Calculated properties

crystal  symmetry  case  method  donor level (+/0) above E_v [eV]  donor level (+/0) below E_c [eV]  acceptor level (0/-) above E_v [eV]  acceptor level (0/-) below E_c [eV]
Cs2Ba3Cu2Sb2S10  C2/m, no. 12  point defect As_S, Wyckoff 8j, x = 0.06, y = 0.14, z = 0.74  HSE  0.49  1.93  1.23  1.18